Simulation summary

V3C2 (R-3c) by MACE-MPA-0 (machine-learned potential) → energy of formation -0.56 eV per atom